Computed values

DD-r2SCAN gives a defect pair of a C monovacancy and a substitutional Mg impurity at the Si site (V_C–Mg_Si) in 4H-carborundum [P6_3mc] (at the h site of C and the k site of Si, spin moment 0 μB in charge state 0 and 1 μB in charge state -1) (remark: from an extrapolated curve; such barriers missed their lab check, and real ones can be far lower) a classical thermal barrier for electron capture from the 1D configuration-coordinate model, starting charge state 0 of 0.33 eV.

harmonic transition-state theory on rev-vdW-DF2 gives the elementary step Si2H6_ad → 2 SiH3_ad on Ru(0001) with a Si precoverage of 11.8 × 10¹⁴ atoms/cm² (surface cell area 1.02 nm²) (remark: this method missed its lab check on clean surfaces' barriers; the layer has a lower arrangement that the search missed; a lower path, on which other bonds change too, may exist) a log₁₀ of the forward rate constant kf (s⁻¹) at 200 °C of 4.5, a log₁₀ of the forward rate constant kf (s⁻¹) at 300 °C of 5.7, a log₁₀ of the forward rate constant kf (s⁻¹) at 400 °C of 6.5 and a log10 of the reactive sticking probability at 300 °C of -6.4.

PBE0-D3(BJ)//ωB97X-D3(BJ) predicts that the SeO2F + F⁻ channel of DEA to gaseous SeO2F2 (remark: not checked against measurements) has a 0 K thermochemical threshold energy of 0.01 eV.

DD-PBE0 on HSE06 geometries gives a defect pair of a Zn monovacancy and a substitutional Sn impurity at the Zn site (V_Zn–Sn_Zn) in zinc monoxide (charge +2, spin 1, about Cs symmetry, nucleus: Zn with 4 O at 1.94 to 2.01 Å, 2.01 Å from the atom with the most spin, mean of 2 alike) a ⁶⁷Zn quadrupolar coupling constant CQ of 18.3 MHz and a net spin within the atom's Voronoi cell of 0.007 electrons.

r2SCAN+rVV10 gives SbMe3 adsorbed on α-cristobalite SiO2(101) with 4.9 single silanols per nm² (molecularly adsorbed at 0.61 per nm²) an adsorption-induced deformation energy of the surface of 0.12 eV, an adsorbate contribution to the deformation energy of 0.01 eV, an interaction energy of the deformed adsorbate and surface of -0.62 eV and a non-local dispersion part of the adsorption energy of -0.23 eV.

r2SCAN+rVV10 predicts that AlCl3 adsorption on clean Ia-3 Y2O3(111) (molecularly adsorbed at 0.52 per nm²) (remark: at best metastable, as a reacted form is lower in r2SCAN+rVV10) has a Bader net charge on the adsorbed molecule or its fragments of -0.03 e and an adsorption-induced vacuum level shift of 0.64 eV.

rev-vdW-DF2//r2SCAN+rVV10 gives tetrakis(dimethylamido)molybdenum adsorbed on amorphous HfO2 with 6.7 OH per nm² (1.19 nm² cell) (remark: not checked against measurements; a structure isn't fully relaxed; one patch of a glass that a learned potential made) a non-dissociative adsorption energy (negative if bound) of -0.99 eV.

HSE06 (relaxed in HSE06) + transition-state theory with r2SCAN prefactors predicts that interstitial H in amorphous In-Ga-Zn-O with an In:Ga:Zn atomic ratio of 1:4:1 (simulation cell of 174 atoms, sample ID 2) (remark: a learned potential made the glass; the activation energy is too high, to judge by measurements) has an Ea of defect diffusion in charge state +1, 100–400 °C of 1.34 eV and a log₁₀(D₀ / cm² s⁻¹) for charge state +1, 100–400 °C of -1.8.

PBEsol + Boltzmann transport with a constant mean free path gives Bi3Se4 [R-3m] (r2SCAN-optimized geometry) (remark: not checked against measurements; without dispersion, so weakly bound layers or chains may lie too far apart) a transverse ordinary magnetoresistance Δρ/ρ0 (three-axis mean, B × mean free path = 100 T·nm) of 2.4 %, a transverse ordinary magnetoresistance Δρ/ρ0 (three-axis mean, B × mean free path = 1000 T·nm) of 53 %, an orbital Δρ∥/ρ0 averaged over three axes at Bℓ = 100 T·nm of 1.6 % and an orbital Δρ∥/ρ0 averaged over three axes at Bℓ = 1000 T·nm of 33 %.

HSE06//r2SCAN+rVV10 gives AlN(10-10), with one F on each top Al and one H on each top N, after replacing 1.1 N per nm² by 3 F each (0.93 nm² surface cell) (remark: a rebuilt layer, which a real surface needn't reach) an Ev of the slab's upper half relative to E_vac of -8.76 eV and an E_LUMO − E_vac for the upper half of the slab of -3.53 eV.

ωB97M-V//ωB97X-D3(BJ) gives gaseous Ta(NMe2)3 (name: tris(dimethylamido)tantalum) (remark: not checked against measurements) an IP_vert of 5.08 eV and an adiabatic ionisation energy of 4.99 eV.

PBE0-D3(BJ)//ωB97X-D3(BJ) predicts that electron-impact cracking of RhBr(CO)2 gas to RhBr(CO)⁺ + CO + 2e⁻ (remark: not checked against measurements) has a 0 K thermochemical threshold energy of 10.94 eV.

LAK on r2SCAN geometries gives an O atom (bonded to 1 In, 2 Ga and 1 Zn; 2.29 Å from the defect) at interstitial H (charge -1; as a hydroxyl; nearest metals Zn at 2.5 Å, Ga at 2.6 Å, In at 2.7 Å, Zn at 2.8 Å and Ga at 3.0 Å) in underdense amorphous InGaZnO4 of density 5.53 g/cm³ (remark: such values missed their lab check; a learned potential made the glass; the structure isn't a minimum in HSE06; metals trap two of the electrons, and in HSE06 such forms are almost never as stable as charge +1; includes a lasting rearrangement of the glass) a ¹⁷O quadrupolar coupling constant C_Q of -2.03 MHz.

PBEsol on r2SCAN geometries gives an interstitial Cu atom in hydrogenated amorphous carbon (a-C:H) containing 36 at.% H (energetically preferred site of each cell, arithmetic mean over cells) (remark: not checked against measurements; the glass is a bond-switching model) an ε(+/0) − Ev of 0.64 eV and an ε(0/-) − Ev of 1.91 eV.

HISS + transition-state theory with r2SCAN prefactors gives V_O in a-In-Zn-O (In:Zn = 2:1) (simulation cell of 168 atoms, sample ID 8) (remark: a learned potential made the glass; not checked against measurements; the highest saddle's energy is only estimated; corrected for the glass's own relaxation) an Ea of defect diffusion in charge state +2, 100–400 °C of 1.38 eV and a log₁₀(D₀ / cm² s⁻¹) for charge state +2, 100–400 °C of -0.9.

optB88-vdW//rev-vdW-DF2 gives the reaction MoOF3* → MoOF2* + F* on Mo(321) (remark: the same calculation in rev-vdW-DF2 missed its lab check) a barrier height from the adsorbed reactant to the transition state of 0.06 eV.

r2SCAN+rVV10 gives AlMe3 adsorbate on Si(100)-(2×1) with every dimer atom carrying one F (molecularly adsorbed at 0.85 per nm²) (remark: at best metastable, as a reacted form is lower in r2SCAN+rVV10) a min. d(Al–F), adsorbate Al to surface F of 2.07 Å, a largest Al-C bond length change upon adsorption of 0.015 Å and a largest C-H bond length change upon adsorption of 0.010 Å.

DFT-r2SCAN predicts that an O atom (bonded to 2 In and 2 Zn; 2.80 Å from the defect) at interstitial H (charge -1; as a hydroxyl; nearest metals Zn at 2.3 Å, Zn at 2.3 Å, Zn at 2.4 Å, Zn at 2.5 Å and Zn at 2.7 Å) in In-Zn-O in the amorphous phase (In:Zn at. ratio 1:3) (remark: not checked against measurements; a learned potential made the glass; it may ionize in a larger cell; metals trap two of the electrons, and in HSE06 such forms are almost never as stable as charge +1; includes a lasting rearrangement of the glass; without the cell's charged background, about 0.2 eV higher per unit of positive charge; with the core hole its sign may differ) has an initial-state contribution to the O 1s binding energy shift from the average over O atoms in the defect-free film of 0.16 eV and an initial-state O 1s core-level shift (CLS) from the same atom's binding energy in the pristine structure of 0.04 eV.

r2SCAN on r2SCAN+rVV10 geometries gives a surface Ti atom (bonded to 5 O, and to Cl of the adsorbate; 0.7 Å below the adsorbate-free surface's top heavy atom; one of 2 alike) beside reacted MoOCl4 (split into Cl3MoO (on O and Ti) and Cl (on Ti)) on pristine (101) facet of anatase TiO2 (coverage 0.86 × 10¹⁴ cm⁻²) (remark: other products may be lower) a Bader atomic charge q(Ti) in the electronic ground state of 2.28 e, a Bader charge on core-ionised Ti, counting the hole's positive charge of 2.07 e and a CLS_max − CLS_min for Ti 2p3/2 over like atoms (initial state) of 0.27 eV.

HSE06 on r2SCAN geometries predicts that an O atom (bonded to 4 In; 3.68 Å from the defect) at interstitial H (charge +1; as a hydroxyl; nearest metals In at 2.5 Å, In at 2.5 Å, In at 2.6 Å, In at 2.7 Å and In at 2.8 Å) in In2O3 in the amorphous state (remark: such values missed their lab check; a learned potential made the glass) has a ¹⁷O quadrupolar coupling constant C_Q of -2.39 MHz.

HSE06 + transition-state theory with a kT/h prefactor predicts that an O vacancy near the interface of SiO2 on the polar faces of GaN (0.7 Å into the amorphous SiO2 from interface 1, the Ga face, (0001), of GaN against SiO2, total charge +2, reaction: H in the O vacancy + H on a nearby anion → the vacancy + H2) (remark: one path at one site in one model; not checked against measurements) has a common logarithm of the zero-point-corrected back-reaction rate in s⁻¹ at 125 °C of 0.4 and a common logarithm of the zero-point-corrected back-reaction rate in s⁻¹ at 400 °C of 5.7.

DFT (LDA) predicts that P42/nmc tetragonal HfO2, Mn on 9.38% of cation sites, compensating O vacancies on 4.69% of O sites (0 GPa, Hf29Mn3O61 quasirandom supercell, single configuration) (remark: not checked against measurements; the tetragonal cell is distorted, and is tetragonal only on average) has a pseudocubic short-axis length of 5.024 Å, a pseudocubic lattice parameter bpc, with apc ≤ bpc ≤ cpc of 5.029 Å and a long-axis lattice parameter of the pseudocubic cell of 5.031 Å.

r2SCAN-D4/SMD//B3LYP-D4 predicts that Si–N bond cleavage by F⁻ in the silicon nitride cluster model Si(NH2)2F-NHSiH3 in aqueous solution (no further explicit waters, etchant at 1 mol/L, associative path) (remark: this method missed its lab check; with so few waters the separated reactants lie too high, so the etchant seems too reactive) has a ΔGRC relative to isolated reactants (T = 25 °C) of -10.3 kJ mol⁻¹, a ΔG of TS1 for Si-F bond formation at 25 °C with respect to the separate reactants of 8.3 kJ mol⁻¹, a ΔG(INT) vs. separated reactants (adduct, 25 °C) of -63.1 kJ mol⁻¹, a ΔG_TS2 relative to the free reactants (Si-N breaking, T = 25 °C) of 58.0 kJ mol⁻¹ and a ΔG of the product complex vs. separated reactants (25 °C) of 32.0 kJ mol⁻¹.

DFT-HSE06 gives Al_Te in free-standing monolayer 2H-MoTe2 (remark: such sites, shapes and spins missed their lab check) a nearest-neighbor Al–Mo distance in charge state +1 of 2.55 Å, a Bader (QTAIM) charge of the Al atom, q = +1 of 1.08 e, a net magnetic moment from spin at q = 0 of 1 μB, a nearest-neighbor Al–Mo distance in charge state 0 of 2.49 Å, a Bader (QTAIM) charge of the Al atom, q = 0 of 1.26 e and a net magnetic moment from spin at q = -1 of 0.0 μB.